r²SCAN on HSE06 geometries predicts that the silicon-nitrogen pair (Si_In–N_O) in bixbyite indium sesquioxide (space group #206) (charge +1, spin 1/2, on the In site with 6 O at a mean 2.19 Å, about C1 symmetry, nucleus: In with 1 N at 2.08 Å and 5 O at 2.16 to 2.48 Å, 2.08 Å from the atom with the most spin) (remark: this charge is never the stable one) has a quadrupole coupling eQVzz/h of ¹¹⁵In of -273 MHz and a net spin on the atom (in its Voronoi cell) of -0.010 electrons.
optB88-vdW//PBE0-D3(BJ) gives the gas-phase reaction CH3CH(CH3)CHC(CH3)CH3 → Hdmpd + H2 (Hdmpd: 2,4-dimethyl-1,3-pentadiene) (remark: the same calculation in ωB97M-V missed its lab check on main-group barriers) an activation enthalpy at 298 K (one step) of 227.5 kJ/mol.
RPBE on rescaled rev-vdW-DF2 geometries gives Ti in place of one Si atom 0.6 Å below the Si-terminated hexagonal MoSi2(10-11) surface (remark: the same calculation in rev-vdW-DF2 missed its lab check on pure metals) a substitution energy (Ti taken from solid Ti, Si returned to solid Si) of -0.01 eV and a segregation energy (from the like site 4.5 Å deep, negative if this site is favored) of -0.58 eV.
r²SCAN on r²SCAN+rVV10 geometries predicts that a surface O atom (bonded to H and 5 Mg; donating an H bond to Br; 0.1 Å above the adsorbate-free surface's top heavy atom) beside reacted HBr (split into Br (on Mg) and H (on O)) on clean MgO(100) slab (coverage 0.71 per nm²) (remark: other products may be lower) has a Bader charge of O (ground state) of -1.58 e and a Bader charge of O (with the core hole, counting its charge) of -0.96 e.
PW6B95-D3(BJ)//ωB97X-D3(BJ) predicts that the gas-phase abstraction GeCl2 + H → GeCl + HCl (remark: the same calculation in ωB97M-V missed its lab check on activation energies) has an activation enthalpy at 298 K (from separated reactants, doublet path) of -17.9 kJ/mol.
transition-state theory on rev-vdW-DF2//r²SCAN+rVV10 gives the reaction Hf(NMe2)4 → C8H23HfN4* + H* (by C-H scission; Hf(NMe2)4 = tetrakis(dimethylamido)hafnium) at a full inhibitor layer of bis(dimethylamino)dimethylsilane (bound by SiMe2(NMe2)2 → SiC4H12N* + C2H6N*; 1.3 per nm²) on clean tungsten (110) surface (1.48 nm² cell, gas at 10 Pa) (remark: not checked against measurements; an unconfirmed saddle; assumes that the H is carried off; the inhibitors move aside, over an unknown barrier; with estimated vibrations) a log10 of the net rate per site in s⁻¹, ignoring competing reactions (150 °C) of -17.7, a log10 of the net rate per site in s⁻¹, ignoring competing reactions (250 °C) of -15.6 and a log10 of the net rate per site in s⁻¹, ignoring competing reactions (350 °C) of -14.2.
r²SCAN+rVV10 gives Ir(100) slab, initially bare, with H surface coverage of 13.6 atoms per square nanometre (1.18 nm² cell) (remark: this method missed its lab check on level shifts) a work function of 5.62 eV and a change in work function from the unmodified surface of -0.12 eV.
RPBE//rev-vdW-DF2 gives the elementary step CH3CHCHCH2* + * → CH2CHCHCH2* + H* on Rh(111) an activation barrier from the adsorbed reactant of 0.66 eV.
r²SCAN gives one added water molecule (whole or as two hydroxyls) in amorphous In-Zn oxide (In:Zn = 1:1) (mean over sites beside voids, Fermi level at the conduction band minimum, against water vapour) (remark: a learned potential made the glass; not checked against measurements, and a related check on crystals missed; without dispersion) a formation energy (charge 0, as two hydroxyls) of -1.19 eV and a formation energy (charge 0, as a whole molecule) of -0.53 eV.
LAK on r²SCAN geometries gives an O atom (neighbours In at 2.12 Å (which has 4 O), In at 2.13 Å (6 O), In at 2.15 Å (5 O); 2.91 Å from the defect) at an O vacancy (charge +1; the missing O was bonded to 1 In and 3 Zn; nearest metals Zn at 2.0 Å, In at 2.0 Å, Zn at 2.3 Å, Zn at 2.4 Å and Zn at 3.6 Å) in In-Zn-O in the amorphous phase (In:Zn at. ratio 1:5) (remark: a learned potential made the glass; this form is never the stable one in HSE06) a net s spin on the atom (in its PAW sphere) of 0.005 electrons and a net p spin on the atom (in its PAW sphere) of 0.070 electrons.
GGA-PBEsol predicts that rock-salt MgO with 2 Be for Mg in 16 formula units (one quasi-random cell, (111) film clamped to the lattice of TiN, space group P1, pseudocubic axes a ≤ b ≤ c) (remark: not checked against measurements) has a lattice constant a of 4.192 Å, a lattice constant b of 4.192 Å, a lattice constant c of 4.209 Å, a volume per formula unit of 18.49 Å³ and a largest deviation of a cell angle from 90° of 0.8 degrees.
r²SCAN+rVV10 gives the etch step (*Si)2(*SiF)SiF + H2O(g) → (*Si)2SiF(OH) + *SiHF (H2O breaking the Si-Si dimer bond) on F-Si(100) surface (2×1, 1 F on each dimer atom) (1.18 nm² cell) a Si-O distance at the transition state (a bond that the reaction forms) of 1.83 Å, a Si-H distance at the transition state (a bond that the reaction forms) of 2.26 Å, a O-H distance at the transition state (a bond that the reaction breaks) of 1.01 Å, a Si-Si distance at the transition state (a bond that the reaction breaks) of 3.22 Å and a lower bound on the transition state's imaginary frequency of 220 cm-1.
rev-vdW-DF2 on r²SCAN+rVV10 geometries predicts that one Ar atom in borosilicate glass (BSG) with 4 B atoms per 15 Si atoms (Si30B8O72 cell) (at one cell's bottleneck, in a ring of 7 Si, 1 B and 8 O atoms, centred 1.94 Å from the nearest atom of the undisturbed glass, closest contact Ar to O 2.65 Å) (remark: not checked against measurements; the glass is a bond-switching model) has a barrier to permeation (highest point of the easiest path through the glass, relative to the free gas) of 1.35 eV and a barrier to diffusion (highest point of the easiest path through the glass, relative to the lowest site) of 1.58 eV.
rev-vdW-DF2//r²SCAN+rVV10 gives the ligand transfer F* + Hhfac → hfac* + HF, which hands hfac to the added Zr atom (originally bonded to 6 F) on β-ZrF4(100) + 1 ZrF4 unit (1.54 nm² cell) (remark: r2SCAN+rVV10 missed its lab check on barriers; a lower path may exist; the saddle may be that of another motion) an activation barrier (from the adsorbed state) of 1.04 eV, a transition-state energy (relative to the separated reactants) of 0.14 eV and a reverse barrier (from the adsorbed products) of 0.04 eV.
r²SCAN+rVV10 gives the removal of one surface atom as ZnF2(g) on fluorinated wurtzite ZnO(0001) surface with an initial bridging F coverage of 5.6 nm⁻² and 2.8 O atoms per nm² each replaced by 2 F atoms (1.08 nm² cell) (remark: not checked against measurements; a rebuilt layer, which a real surface needn't reach; an upper bound; the polar slab has an unscreened field) a removal energy (at the easiest site found, with any ligands taken from the surface) of 4.16 eV.
HISS predicts that Cl_i in a-In-Zn-O (In:Zn = 1:2) (at a site where it rests at charge -1 as a chloride ion, with Cl bonded to Zn at 2.47 Å, Zn at 2.50 Å, Zn at 2.61 Å, In at 2.65 Å, Fermi level at the conduction band minimum, against ½Cl2) (remark: a learned potential made the glass; not checked against measurements; one site in one model) has a formation energy (charge -1) of -1.65 eV.